Computed values

r²SCAN+rVV10 predicts that a Ge substitutional on Ga (Ge(Ga)) in GaZnNO (space group Pca2_1) (1/8 substitution) (remark: doubtful) has a substitution energy of 1.7 eV.
AM05 gives a Mn substitutional on Au (Mn(Au)) (next to 9 Au and 3 Sn) in zeta′-SnAu5 (1/20 substitution) (remark: doubtful: it includes the strain energy of another functional's geometry) a substitution energy of 0.3 eV.